DFT results

Task: estimate the DFT (r2SCAN) result for MgHfRuPt in F-43m.
Answer: average net Bader charge per Mg atom 1.60 e, average net Bader charge per Hf atom 1.72 e, average net Bader charge per Ru atom -1.27 e and average net Bader charge per Pt atom -2.06 e

Q: What does DFT (r2SCAN) give for Ag2 Au1 Ca8 in C2/m, no. 12?
A: The C11 is 39.7 GPa, the C12 is 14.3 GPa, the C13 is 16.4 GPa, the C22 is 37.4 GPa, the C23 is 25.7 GPa and the C33 is 28.4 GPa.

Q: What does DFT (r2SCAN) give for Au1 Ni4 Ta1 in F-43m, no. 216?
A: The bulk modulus B is 241 GPa.

Task: estimate the DFT (r2SCAN) result for Al8 Cr4 Y1 in I4/mmm, no. 139.
Answer: bulk modulus B 97 GPa